We ran r2SCAN meta-GGA on Au-197 Mossbauer data on AuGaLaY (space group F-43m, #216) and found that its quadrupole splitting (Au) is 0.00 mm/s.
When Ca2Rh2Zn3 (space group C2/m, #12) is calculated with r2SCAN meta-GGA, the formation energy is -0.48 eV/atom.